{"formula": "Ca1 F6 Zn2", "sg": "Pbcn, No. 60", "xc": "r²SCAN", "formation energy from the elements [eV per atom]": -3.1}
{"formula": "Al4 Mn1 Se8 Zn1", "sg": "P4̄, No. 81", "xc": "r²SCAN", "maximum atomic magnetic moment μ_max [μ_B]": 4.30, "saturation magnetization [T]": 0.00, "min(E_non-FM) − E_FM [meV per magnetic atom]": -4}
{"formula": "Mg7 Ni1 O8", "sg": "Fm3̄m, No. 225", "xc": "r²SCAN", "net magnetic moment μ [μB per atom]": 0.0}
{"formula": "Nb2S", "sg": "C2/m", "xc": "r2SCAN+rVV10", "net magnetic moment μ [μB per atom]": 0.0}
{"formula": "Ca1 Co1 O1 S1", "sg": "P6₃mc, No. 186", "xc": "r2SCAN+U", "bulk modulus K [GPa]": 77}
{"formula": "Ag16 C1 Ge7 O24", "sg": "P1, No. 1", "xc": "HSE06", "formation energy from the elements [eV per atom]": -0.8}
{"formula": "Pr15BiI16O80", "sg": "C2", "xc": "HSE06", "remark": "4f levels left out", "computed energy band gap [eV]": 3.2}
{"formula": "Ge1 Sc2 Te1(101̄7) surface", "sg": "R3̄m, No. 166", "xc": "r²SCAN", "E_surf [J/m2]": 0.8}
{"formula": "MgBeSe2", "sg": "I-42d", "xc": "G₀W₀@r2SCAN (with r2SCAN's spin-orbit coupling added)", "computed G0W0+SOC direct band gap [eV]": 4.43, "computed G0W0+SOC direct–fundamental gap difference [eV]": 0.00}
{"formula": "V2Sb", "sg": "P4/nmm", "case": "(001) surface", "xc": "r²SCAN", "molecular H₂O adsorption energy (DFT, r2SCAN) [eV]": -0.11}
{"formula": "Bi24 Mo1 Sb7 Te48", "sg": "Cm, No. 8", "xc": "r2SCAN+rVV10", "crystallographic density D_x [g/cm³]": 7.07, "decomposition energy (negative if stable) [meV atom⁻¹]": 65, "cohesive energy E_c [eV per atom]": 2.76}
{"formula": "H1 P1 Sr1", "sg": "Pnma, No. 62", "xc": "the study of doping limits (r2SCAN, against HSE06's band edges)", "p-type pinning energy relative to the VBM [eV]": 0.17, "n-type Fermi-level limit below E_C [eV]": 0.22}